Simulation summary

With rigid-ion Morse (force field), we obtain for trigonal ordered Sn0.25Si0.75O2 in P3m1, No. 156 (remark: doubtful: the cell and its end members may not have kept one structure) a formation energy referenced to the P63/mmc phases of SiO2 and SnO2 of 60.34 meV/atom.

Calculations on the (010) surface of BaCu2Al in Pmmn (3.5 Å film) with HSE06 hybrid DFT (remark: doubtful) yield a density of electronic states g(E) within roughly 0.2 eV on either side of the Fermi level of 0.568 states/eV per atom.